{"compound": "Ti₈MoBi₂", "space_group": "C2/m", "method": "DFT-r2SCAN", "electrons per atom (filled shells, Ti 3d)": 3.0, "band centre from the Fermi level (filled shells, Ti 3d) [eV]": -1.39, "electrons per atom (filled shells, Mo 4d)": 5.5, "band centre from the Fermi level (filled shells, Mo 4d) [eV]": -2.14, "electrons per atom (filled shells, Bi 6s)": 1.6, "band centre from the Fermi level (filled shells, Bi 6s) [eV]": -12.02}
{"compound": "RaSr₃F₈", "space_group": "Pm3̄m", "method": "DFT-r2SCAN", "computed least direct gap with spin-orbit coupling [eV]": 6.98}
{"compound": "GaOF", "space_group": "Fddd", "method": "DFT-r2SCAN", "r2SCAN gap without the coupling [eV]": 3.23}
{"compound": "Sr2YBiO6", "space_group": "Pn-3", "method": "DFT-r2SCAN", "energy of formation [eV/atom]": -2.64}
{"compound": "BiAsO₄", "space_group": "Pmn2₁", "method": "DFT-HSE06", "computed least direct gap [eV]": 4.46, "computed band gap with spin-orbit coupling [eV]": 3.52, "computed least direct gap with spin-orbit coupling [eV]": 3.66}
{"compound": "Nb₆RhPt₅", "space_group": "Immm", "method": "DFT-r2SCAN", "plasma frequency [eV]": 6.19, "rms Fermi velocity [×10⁵ m/s]": 6.73, "resistivity times mean free path [×10⁻¹⁶ Ω m²]": 9.09, "lowest plasma frequency [eV]": 5.92, "highest plasma frequency [eV]": 6.35, "resistivity times mean free path along best axis [×10⁻¹⁶ Ω m²]": 8.76}
{"compound": "Ba₅In₂Ge", "space_group": "I4/mcm", "method": "DFT-r2SCAN", "mean Bader charge (Ba) [e]": 1.02, "mean Bader charge (In) [e]": -1.44, "mean Bader charge (Ge) [e]": -2.24}
{"compound": "Sc2CoIr3Si4", "space_group": "P-4m2", "method": "DFT-r2SCAN", "states at Fermi level with spin-orbit coupling [per eV per atom]": 0.58, "cohesive energy with spin-orbit coupling [eV/atom]": 5.96}